Computed values

Formula & Space group & Case & Theory & Remark & Result \\
\hline
MoPd2Si3Zr3 & #38 & - & r²SCAN & doubtful & resistivity at 300 K 105.4 μΩ cm \\
AuCa2Sb & #225 & - & LDA & - & volume 24.3 Å³ per atom \\
RbIrS2 & P-3m1 & - & GGA-PBEsol & - & mean electron effective mass 0.42 electron masses \\
trigonal barium disilicide & - & 4 GPa & r²SCAN & - & mean Fermi velocity 5.889 10⁵ m/s; Drude plasma energy (mean over directions) 4.004 eV; Drude plasma energy (in the basal plane) 4.309 eV; Drude plasma energy (along c) 3.311 eV; resistivity times mean free path, ρλ (mean over directions) 22.13 10⁻¹⁶ Ω m²; resistivity times mean free path, ρλ (in the basal plane) 19.92 10⁻¹⁶ Ω m² \\
ordered Si0.5Ge1.5C3 & #8 & - & vdW-DF3-opt2 & - & hole mass (harmonic mean over directions) 0.292 m_e \\
ordered Ba0.5Sr0.5WO4 & #82 & - & GGA-PBEsol & - & hole mass (harmonic mean over directions) 2.561 m_e; shear modulus (Hill average) 28.32 GPa; Young's modulus (Hill average) 74.40 GPa; highest zone-centre vibration of the computed cell 916.9 cm⁻¹; energy of mixing from BaWO4 and SrWO4 in the I41/a structure 8.141 meV/atom; Poisson's ratio (Hill average) 0.313 \\
ordered TaW0.5Mo0.5 & #225 & - & r²SCAN & - & lattice constant a 6.443 Å; density 15.93 g/cm³; mean distance to the nearest neighbour 2.790 Å \\
Bi3Cd3S2Sc3Se & #8 & - & LDA & - & formation energy -0.49 eV per atom \\
Hf3Se5Te3W & #156 & - & MS2 & - & density of states within about 0.4 eV of the Fermi level 0.312 states/eV per atom \\
Hf4InNb4Zn & #65 & - & optB86b-vdW & - & density of states within about 0.2 eV of the Fermi level 0.970 states/eV per atom \\
Ca2CdO3 & P-3m1 & - & DD-RSH-CAM & - & calculated smallest direct gap 5.159 eV \\
NbRu4Sc & #216 & using the ScNbCo4 cell parameters & r²SCAN & - & density of states within about 0.2 eV of the Fermi level 0.914 states/eV per atom \\
BrC2N2Rb & #12 & -1.5% biaxial strain parallel to (001) & GGA-PBEsol & - & lattice constant a 7.784 Å; lattice constant b 4.562 Å; lattice constant c 9.626 Å; density 2.158 g/cm³; mean distance to the nearest neighbour 1.627 Å; shortest distance from Br to its first shell of neighbours 2.097 Å \\
Cu8Ga & #139 & - & GGA-PBEsol & - & volume 11.6 Å³ per atom \\
Cr2Rh9W & #164 & - & WC & - & density of states within about 0.4 eV of the Fermi level 0.946 states/eV per atom; spin polarisation near the Fermi level 31.60 %; largest spin moment on one atom 2.193 μB \\
CuGaNi3Zr & #160 & - & PET-OMat-S (machine-learned potential) & - & formation energy -0.37 eV per atom \\